Calculated properties

We ran optB88-vdW//rev-vdW-DF2 on the reaction SiF2(CH3)2* → SiF(CH3)2* + F* on Pt(111) (remark: the same calculation in rev-vdW-DF2 missed its lab check) and found that its activation barrier from the adsorbed reactant is 1.25 eV and its energy of the transition state relative to the gas-phase reactant is 0.74 eV.